Calculations on Pd4Cu3Al2 in P-3m1 with PET-OMat-S (machine-learned potential) yield a GH of 43.12 GPa, an E_VRH of 118.2 GPa, a single-crystal elastic constant C11 of 246.2 GPa, a single-crystal elastic constant C12 of 123.9 GPa, a single-crystal elastic constant C13 of 95.49 GPa and a single-crystal elastic constant C33 of 248.8 GPa.
With PET-MAD-S 1.6 (machine-learned potential), we obtain for KHBr2 in I4/mcm a GH of 7.96 GPa, an E_VRH of 20.00 GPa, a single-crystal elastic constant C11 of 28.82 GPa, a single-crystal elastic constant C12 of 13.00 GPa, a single-crystal elastic constant C13 of 7.18 GPa and a single-crystal elastic constant C33 of 16.96 GPa.